Calculated properties

Within harmonic transition-state theory on RPBE//rev-vdW-DF2, the reaction Ir(MeCp)(cod)* → Ir(cyclo[CCH2CH2CHCHCH2CH2CH])(MeCp)* + H* on Ir(211) precovered with 5.5 H per nm² (1.82 nm² cell, cod: 1,5-cyclooctadiene) (remark: an adsorbate's ring lies on the surface, and has nearly left its metal; the barrier may be far too high, as the path may not begin at the reactant's lowest pose; may be too fast, as any rise to the separated fragments isn't counted; the reactant is unbound in this method, so this means little) is found to have a log₁₀ of the forward rate constant k_f (s⁻¹) at 200 °C of 3.9, a log₁₀ of the forward rate constant k_f (s⁻¹) at 300 °C of 5.4 and a log₁₀ of the forward rate constant k_f (s⁻¹) at 400 °C of 6.5.
Within PBEsol on r2SCAN geometries, an extra Ir atom in amorphous Zn2SiO4 (Fermi level at mid-gap) (remark: not checked against measurements; a learned potential made the glass) is found to have a most stable charge state of 1 e.
Within r2SCAN, Ar in an interstitial position in elemental tantalum (Ta) (#229) (lowest-energy site, Ar coordinated by 6 Ta, relative to Ar gas) (remark: not checked against measurements) is found to have a solution energy without ZPE correction of 8.62 eV and a heat of solution with zero-point correction of 8.68 eV.
Within HSE06, a Rh substitutional on Hf in monoclinic hafnium dioxide (#14) (charge +2, spin 3/2, about C1 symmetry, nucleus: Hf with 7 O at 2.02 to 2.27 Å, 3.88 Å from the atom with the most spin) (remark: a lower, rearranged state exists) is found to have a site spin magnetisation (Voronoi-cell integration) of -0.010 electrons, a local p-channel spin population (PAW-sphere projection) of -0.001 electrons and a d contribution to the site's PAW-sphere spin magnetisation of -0.009 electrons.
Within transition-state theory on PBEsol with r2SCAN+rVV10's prefactor, a single Co adatom on Cu(100) with Ag in a quarter of its top layer (remark: not checked against measurements; the added element's arrangement is assumed; the prefactor is assumed, and may be tenfold off) is found to have an atomic exchange rate per path, adatom with surface atom, at 25 °C of 200000 s⁻¹, an atomic exchange rate per path, adatom with surface atom, at 100 °C of 6.9e+06 s⁻¹, an atomic exchange rate per path, adatom with surface atom, at 250 °C of 4e+08 s⁻¹ and an atomic exchange rate per path, adatom with surface atom, at 400 °C of 3.8e+09 s⁻¹.
the transition state of the gas-phase silylation MoO2(acac)2 + SiH2Cl2 → MoO2(SiHCl2)(acac) + Hacac (singlet path; Hacac: acetylacetone (enol), acac: acetylacetonate) was studied in ωB97X-D3(BJ), where its magnitude of the imaginary vibrational frequency equals 126 1/cm, its d(Mo–Cl) of the additional bond between the reactants equals 3.02 angstrom, its Mo–Cl Mayer BO (additional inter-reactant bond) equals 0.30 and its Hirshfeld charge of the first reactant fragment equals 0.36 e.
atomic H adsorbed on Ru(10-15) precovered with 1.8 dmpd per nm² (1.69 nm² cell, dmpd: 2,4-dimethylpentadienyl) was studied in rev-vdW-DF2, where its smallest bond length between H of the adsorbate and Ru of the surface equals 1.86 angstrom.
An O atom (bonded to 2 In and 2 Zn; 3.03 Å from the defect) at an O vacancy (charge 0; the missing O was bonded to 4 Zn; nearest metals Zn at 1.6 Å, Zn at 1.6 Å, Zn at 1.7 Å, Zn at 2.1 Å and Ga at 3.5 Å) in amorphous In-Ga-Zn oxide (In:Ga:Zn = 5:1:6) was studied in r2SCAN (remark: not checked against measurements; a learned potential made the glass; with the core hole its sign may differ), where its initial-state oxygen 1s core-electron binding energy minus its mean value in the film without defects equals 0.04 eV and its O 1s binding energy shift in the initial-state approximation, relative to the same atom without the defect equals -0.11 eV.